Si_Al at the 180° (21-30) domain wall in wurtzite AlN, IDB* kinked at intervals of 2½ cells, wall step carried by those kinks, +4% equibiaxial strain normal to P, charge +1, areal defect density on the wall of 1 per 83 Å² / PBEsol on r2SCAN+rVV10 geometries (remark: not checked against measurements) / clean-wall barrier for an equal wall area: 0.581 eV
a-SiO2 with an OH site density of 4.1 sites/nm², reaction Hhfac → hfac* + H* (by O-H scission, opening one of the surface's Si-O bonds; Hhfac = hexafluoroacetylacetone (enol)), at a gas pressure of 10 Pa, in a 1.45 nm² simulation cell / transition-state theory on HSE06-D3(BJ)//r2SCAN+rVV10 (remark: r2SCAN+rVV10 missed its lab check on sticking probabilities; one patch of a glass that a learned potential made; the slab has a lower form; with estimated vibrations) / log10 of the rate constant from the adsorbed state in s⁻¹ at 250 °C: 0.4
Hf2Pd (I4/mmm), cell and coordinates from the r²SCAN meta-GGA / PBEsol + Boltzmann transport with a constant relaxation time (remark: the same calculation in r2SCAN missed its lab check on Hall coefficients for a constant mean free path) / ordinary Hall coefficient for B ∥ a and ωcτ ≪ 1 at 295 K (RH < 0 for electrons): 2.11 ×10⁻¹⁰ m³/C / normal Hall coefficient at 295 K in a weak magnetic field parallel to c (negative for n-type conduction): -2.02 ×10⁻¹⁰ m³/C / 295 K ordinary Hall coeff. (low field, avg. over directions, − for electrons, + for holes): 0.732 ×10⁻¹⁰ m³/C
short-circuited V(001)/BaTiO3(001)/V(001) capacitor with a tetragonal P4mm film, 16 cation planes thick, ending in TiO2 below and BaO above, bcc V strained to fit the film, abrupt single-domain model, polarized away from the top interface / PBEsol on r2SCAN+rVV10 geometries (remark: the same calculation in HSE06 missed its lab check; the electrode is strained by up to 5.9%; carriers spilled into the film in r2SCAN+rVV10, so barriers and fields reflect a pinned band edge, not the interface) / electron Schottky barrier height with polarization pointing away from the interface: -0.41 eV / conduction-band offset from the electrode Fermi level (P toward the interface): -0.06 eV / EF − EV at the interface that the polarisation points away from: 2.24 eV / depth of the valence-band maximum below the electrode Fermi level (P toward the interface): 1.89 eV
CH3 adsorbed on silicon (100)-(2×1) with one OH and one H on every dimer, the OH groups lined up on the same side of the row, non-dissociative adsorption, θ = 0.85 nm⁻² / rev-vdW-DF2//r2SCAN+rVV10 (remark: not checked against measurements; a self-trapped state could be lower; the gap nearly closes, so it's sensitive to the cell and method; at best metastable, as a reacted form is lower in r2SCAN+rVV10; a bond of the surface opens) / adsorbate binding energy Eb (more negative = stronger binding): -1.27 eV
initially bare HfO2(-111) (monoclinic phase), 3.1 O/nm² exchanged, 2 Cl in for every O out, 1.31 nm² supercell / r2SCAN+rVV10 (remark: from a provisional projection) / initial mean ICOHP of intact Hf–O backbonds, surface Hf later bonded to 1 added Cl: -4.43 eV / avg. ICOHP (Hf–O back bonds, intact), after modification, surface Hf bound to 1 added Cl: -4.53 eV
one titanium atom incorporated substitutionally on the silicon sublattice of tetragonal MoSi2 at 4.5 Å below the Mo/Si-terminated (110) surface / RPBE on rescaled rev-vdW-DF2 geometries (remark: the same calculation in rev-vdW-DF2 missed its lab check on pure metals) / formation energy of substitutional Ti on the Si site (referenced to the elemental solids): 0.88 eV
the gas-phase dissociative ionization e⁻ + AlBr3(CO) → AlBr3⁺ + CO + 2 e⁻ / CCSD(T)//ωB97X-D3(BJ) (remark: not checked against measurements) / thermodynamic threshold energy at 0 K: 10.99 eV
transition state of the gas-phase reaction Al(CH3)3 + cyclo[NHSiH2NHSiH2] → Al(cyclo[NSiH2NHSiH2])(CH3)2 + CH4, singlet path; second reactant: a molecular model of a silazane ring of two Si; surface modeled: silicon nitride / ωB97X-D3(BJ) / imaginary frequency ν‡ (absolute value): 1480 cm^-1 / additional inter-reactant Al–H bond distance: 1.77 Å / Mayer bond order of the additional Al–H bond between the two reactants: 0.19 / Hirshfeld group charge Q of the atoms originating from the first reactant: -0.02 e
Co at the Σ7 (111) twist grain boundary in fcc Cu, substituting for Cu, 2.58 solute atoms per nm² / r2SCAN + Landauer transport (remark: this method missed its lab check on pure metals' clean boundaries; the solute hardly binds there; the solute's site lies off the boundary plane; the solute changed the boundary's structure; the functionals differ widely on the added resistance; what a magnetic solute adds depends strongly on the functional; may not be converged) / segregation-induced change in GB specific resistance: 0.052 fΩ m² / specific resistance: 0.156 fΩ m² / R̄: 14.8 % / Landauer conductance per unit cross-sectional area: 0.9507 ×10¹⁵ S/m²
gas-phase negative-ion formation process SeCl + e⁻ → Cl + Se⁻ / r2SCAN-D4//ωB97X-D3(BJ) (remark: not checked against measurements) / thermodynamic threshold energy at 0 K: 0.79 eV
dissociation of adsorbed CH2CHCH2 into adsorbed CH2CHCH and H on the Ni/Si-terminated NiSi(111) surface / r2SCAN+rVV10//rev-vdW-DF2 (remark: not checked against measurements) / energy of reaction with all species adsorbed separately: 0.28 eV
the gas-phase dissociative ionization e⁻ + BCl2(OtBu) → BCl(OtBu)⁺ + Cl + 2 e⁻ / PBE0-D3(BJ)//ωB97X-D3(BJ) (remark: not checked against measurements) / thermodynamic threshold energy at 0 K: 11.15 eV
the reaction Ir(Cp)* + H* → Ir* + CpH* on Si-terminated IrSi(011) (axes b < a < c) / RPBE//rev-vdW-DF2 (remark: only an estimate, as no saddle converged) / ETS − EIS, with the reactants adsorbed separately as the initial state: 2.83 eV
amorphous InGaZnO_x (In/Ga/Zn molar ratio 3/1/1), O atom (bonded to 2 In and 1 Ga; 3.80 Å from the defect) at interstitial H (charge +1; as a hydroxyl; nearest metals In at 2.4 Å, In at 2.5 Å, In at 2.6 Å, Ga at 3.1 Å and In at 3.1 Å) / HSE06 on r2SCAN geometries (remark: such values missed their lab check; a learned potential made the glass; the sign means little, as η is near 1) / ¹⁷O quadrupole coupling constant (C_Q): 3.68 MHz
alpha-Al2O3 (R-3c), Y substituting for Al / DD-RSH-CAM (remark: the carriers may be the host's own; a charge may not be stable) / max. stable charge state q: 2 e
untwisted (0°) bilayer of SnS2 atop ZrS2 with the stacking sequence AbC AbC, stacking notation starts at the bottom, capitals mark anions, common in-plane lattice imposed on the layers / DFT-LDA (remark: not checked against measurements) / d_int (distance between the layers' facing atomic planes): 2.753 Å / out-of-plane potential difference (top minus bottom, in vacuum): -39.4 mV / interlayer shear frequency ωS in the rigid-layer model: 22.2 cm^-1 / rigid-layer LBM frequency: 40.3 cm^-1
bare AlN(10-10), band of the antisymmetric C-H stretch of CH3 bonded to Si (the higher in wavenumber of 2 such; 2 modes per cell) at the reacting site after the step SiMe3(NMe2) → SiMe3* + NMe2*, 0.9 nm² surface cell / GGA-PBEsol (remark: not checked against measurements; the product may have lower forms; rough, from few k-points) / IR intensity per cell summed over both in-plane directions: 5.1 km/mol
AlCl3 adsorbed on fluorinated wurtzite ZnO(0001), with 5.6 bridging F per nm², non-dissociative adsorption, θ = 0.92 nm⁻² / r2SCAN+rVV10 (remark: partly dissociated, with a bond stretched by over 18%; the slab has an unscreened polarization field; at best metastable, as a reacted form is lower in r2SCAN+rVV10; a bond of the surface opens) / substrate deformation energy E_def,sub: 2.61 eV / adsorbate deformation energy: 2.55 eV / E_int between the deformed adsorbate and surface: -8.84 eV / adsorption energy contribution from nonlocal vdW correlation: -0.35 eV / zero-point energy change upon adsorption (ΔZPE): 0.04 eV / highest harmonic wavenumber of the adsorbate: 699 cm^-1
oxidation of the Si–Si bond in the silicon cluster model Si(SiH3)F2-SiH3 by HO2⁻ in aqueous solution, multistep oxidation in 1 M etchant with 3 extra explicit solvent waters / ωB97M-V/SMD//B3LYP-D4 (remark: this method missed its lab check; the change with temperature is unreliable) / Gibbs free energy barrier at 80 °C (largest rise from the reactants or any preceding minimum): 29.9 kJ mol⁻¹ / log10 of the per-bond transition state theory rate in s⁻¹ at 80 °C in 1 M etchant: 8.5
Na–Lu pair (neutral atoms, isolated), lowest state identified, atoms colliding head-on, vs. initial relative kinetic energy / scalar-relativistic Hartree-Fock (remark: not checked against measurements) / internuclear separation at closest approach for E = 1000 eV: 0.520 Å / internuclear separation at closest approach for E = 3000 eV: 0.3571 Å
polar o-Hf0.75Zr0.25O2 with 3.12% of the cations replaced by Ba and 1.56% of the O sites left vacant as compensation, no applied stress, random alloy modelled by one Hf23Zr8BaO63 SQS, single-domain, axis convention: 1 the longest axis, 3 parallel to P on the fluorite-referenced branch / HSE06 hybrid DFT (remark: not checked against measurements) / piezoelectric constant e33: -1.32 C/m² / piezoelectric constant e31: -1.91 C/m² / piezoelectric constant e32: -1.65 C/m² / piezoelectric constant e15: -0.34 C/m² / piezoelectric constant e24: 0.47 C/m²
gas-phase ion-pair formation e⁻ + GeMe3I → GeMe3⁺ + I⁻ + e⁻ / B2GP-PLYP-D3(BJ)//ωB97X-D3(BJ) (remark: not checked against measurements) / thermodynamic threshold energy at 0 K: 6.56 eV
monoclinic (P21/c) ZrO2 with Al on 6.25% of the cation sites and W on 3.12% of the cation sites, stress-free, one quasi-random Zr29Al2WO64 cell / r2SCAN meta-GGA (remark: not checked against measurements) / pseudocubic short-axis length: 5.129 Å / intermediate-length cell edge in the pseudocubic setting: 5.160 Å / longest pseudocubic lattice parameter: 5.352 Å
atomic O adsorbed on bare WC(0001), ending in W, adsorbate loading of 1.14 per nm² / vdW-DF2 / shortest bond from adsorbate O to surface W: 2.10 Å
O vacancy near the interface of an amorphous HfO2 layer on a WSe2 monolayer, 5.0 Å from interface 2 in a-HfO2, coordinated by 3 Hf / HISS (remark: one site in one model; one charge is only metastable; the defect moves or rebonds away from this site; a lower structure may be missing; the same calculation in HSE06 missed its lab check) / Et − EV (+2/+1, ML WSe2): 2.18 eV / Et − EV (+2/0, ML WSe2): 2.01 eV
cyclo-CCCHCHCH_ads at the Co/Si-terminated CoSi(100) surface / RPBE//rev-vdW-DF2 (remark: the same calculation in rev-vdW-DF2 missed its lab check) / formation energy referenced to gas-phase CH4 and H2: 7.82 eV
solid Rh(C5Me5)(cod), molecular crystal, SG P21/c, 4 f.u./primitive cell, hypothetical packing modeled on the Co analog / rev-vdW-DF2 (remark: this method missed its lab check on differences between like compounds; melting and decomposition are ignored; this method overstates metal-organics' vapor pressures, on average over tenfold; a very soft mode may overstate the entropy and pressure; this functional's sublimation energies depend on the pseudopotentials) / log₁₀[p_vap(25 °C)/Pa]: -2.2 / log₁₀[p_vap(75 °C)/Pa]: 0.4 / log₁₀[p_vap(125 °C)/Pa]: 2.4 / log₁₀[p_vap(175 °C)/Pa]: 3.9 / solid–vapour equilibrium temperature at 1 Torr: 390 K
one Ti atom on a free-standing octahedral (1T) ZrS2 monolayer missing one S atom from the upper face and a nearest S atom from the lower face, where the adatom comes to rest / r2SCAN+rVV10 (remark: this method missed its lab check) / atom-to-midplane distance of the sheet: 2.09 Å
low-density amorphous InGaZnO4 (5.53 g/cm³), O atom (bonded to 1 In, 1 Ga and 1 Zn; 2.79 Å from the defect) at an O vacancy (charge +2; the missing O was bonded to 1 In, 2 Ga and 1 Zn; nearest metals In at 2.4 Å, Ga at 2.5 Å, Zn at 2.5 Å, Ga at 2.7 Å and Ga at 3.3 Å) / LAK on r2SCAN geometries (remark: such values missed their lab check; a learned potential made the glass) / ¹⁷O quadrupole coupling constant (C_Q): 4.61 MHz
bare Ru(0001) surface, C atom (bonded to H, 2 C and Hf; one of 5 alike) of intact adsorbed HfCp2Me2, coverage = 0.99/nm2 / PBEsol ΔSCF on r2SCAN+rVV10 geometries (remark: its lab check passed, but had no case like this; at best metastable, as a reacted form is lower; a charge-transfer final state, so the main line may lie higher) / EB(C 1s) (EF = 0, calibrated to one experimental line): 285.21 eV
gaseous [(CuCl)2]⁺, doublet, cation of: copper monochloride dimer / ωB97X-D3(BJ) / ω_1 (harmonic, 6 modes in ascending order): 71 cm^-1 / ω_2 (harmonic, 6 modes in ascending order): 153 cm^-1 / ω_3 (harmonic, 6 modes in ascending order): 208 cm^-1 / ω_4 (harmonic, 6 modes in ascending order): 265 cm^-1 / ω_5 (harmonic, 6 modes in ascending order): 356 cm^-1 / ω_6 (harmonic, 6 modes in ascending order): 361 cm^-1